First-principles data

| Compound | Space group | Case | Theory | Remark | Result |
|---|---|---|---|---|---|
| monoclinic Ba2BiTaO6 | - | uniaxial [010] strain of -4.5%, laterally clamped | r2SCAN | doubtful | orientationally averaged effective hole mass (harmonic average) 0.409 m_e |
| SrCaRuH6 | F-43m | - | r2SCAN | doubtful | orientationally averaged effective hole mass (harmonic average) 9.036 m_e |
| C2H4N2Te2 | P21/c, monoclinic | - | LDA | doubtful | orientationally averaged effective hole mass (harmonic average) 0.997 m_e |
| SnGeSTe | Pm | -1.5% uniaxial strain along [010] | PBEsol | doubtful: the gap is so narrow that the bands may be inverted | orientationally averaged effective hole mass (harmonic average) 0.292 m_e |
| C22H12Te4 | P-1, triclinic | - | LDA | doubtful | orientationally averaged effective hole mass (harmonic average) 2.512 m_e |
| Ca2AuO2Cl | R-3m, rhombohedral | ε_biax = +1% in the (0001) plane | PBEsol | doubtful | orientationally averaged effective hole mass (harmonic average) 6.727 m_e |
| SrCaS2O8 | R-3, rhombohedral | uniaxial [0001] strain of +1.6%, laterally clamped | MVS | - | orientationally averaged effective hole mass (harmonic average) 2.842 m_e |
| HgMg3Se3Te | P3m1, trigonal | - | r2SCAN | - | orientationally averaged effective hole mass (harmonic average) 0.288 m_e |
| MgLa2SiSe6 | R-3 | - | PBEsol+D3 | - | orientationally averaged effective hole mass (harmonic average) 0.402 m_e |
| C10H8As3O6Nb | C2, monoclinic | - | r2SCAN+D3(BJ) | doubtful | orientationally averaged effective hole mass (harmonic average) 6.576 m_e |
| Mo2S2SeTe | P3m1 | - | LDA (VWN) | - | orientationally averaged effective hole mass (harmonic average) 1.048 m_e |
| LiSb3O4Br2 | Amm2, orthorhombic | ε_biax = +1% in the (100) plane | PBEsol | - | orientationally averaged effective hole mass (harmonic average) 0.850 m_e; E_strained − E_unstrained 1.339 meV/atom; average in-plane normal stress (+ tensile, − compressive) 1.216 GPa |
| BaSnF6 | Fm-3m, cubic | ε_biax = +1.6% in the (111) plane | PBEsol | doubtful | orientationally averaged effective hole mass (harmonic average) 9.184 m_e |
| Mg2SnO4 | C2/m, monoclinic | - | r2SCAN | - | orientationally averaged effective hole mass (harmonic average) 2.535 m_e; median optical excitation energy 10.23 eV |
| Sn2MgO3 | Pmn21, orthorhombic | ε_biax = +2% in the (001) plane, all other strains zero | PBEsol | - | orientationally averaged effective hole mass (harmonic average) 0.577 m_e; median optical excitation energy 3.661 eV; E_strained − E_unstrained 2.848 meV/atom; average in-plane normal stress (+ tensile, − compressive) 1.377 GPa |
| KNbO3 | Amm2 | at 2.5 GPa | vdW-DF2 | doubtful | orientationally averaged effective hole mass (harmonic average) 1.681 m_e |
| Sr3In4O9 | R32, rhombohedral | - | LAK | doubtful | orientationally averaged effective hole mass (harmonic average) 2.001 m_e |
| C2H3N | P21/c | at 6 GPa | r2SCAN+D3(BJ)-ATM | - | orientationally averaged effective hole mass (harmonic average) 2.493 m_e |
| alpha-UH2O4 | - | ε_biax = +3% in the (100) plane | PBEsol | - | orientationally averaged effective hole mass (harmonic average) 2.057 m_e; E_strained − E_unstrained 6.028 meV/atom; average in-plane normal stress (+ tensile, − compressive) 2.761 GPa |
| Pb4SnSe2Te3 | I4mm, tetragonal | - | r2SCAN+rVV10 | doubtful: the gap is so narrow that the bands may be inverted | orientationally averaged effective hole mass (harmonic average) 0.119 m_e |
| NaHCl2 | Pnnm, orthorhombic | uniaxial [010] strain of +4.5%, laterally clamped | PBEsol | doubtful | orientationally averaged effective hole mass (harmonic average) 1.402 m_e |
| Na3LuCl6 | R3, rhombohedral | - | r2SCAN | - | orientationally averaged effective hole mass (harmonic average) 1.526 m_e |
| Ba4GeBr10 | I4/m, tetragonal | - | r2SCAN | doubtful | orientationally averaged effective hole mass (harmonic average) 1.010 m_e |
| NaScTe2 | P63/mmc, hexagonal | - | LDA | - | orientationally averaged effective hole mass (harmonic average) 0.241 m_e |